Q: What does PET-OMAD-S (machine-learned potential) give for Mo1 Nb2 Ru1 (Fm-3m)?
A: The Voigt–Reuss–Hill shear modulus is 93.79 GPa, the E_VRH is 246.8 GPa, the elastic stiffness coefficient c11 is 394.0 GPa, the elastic stiffness coefficient c12 is 138.4 GPa, the elastic stiffness coefficient c44 is 76.11 GPa and the Poisson's ratio νH in the Hill approximation is 0.316.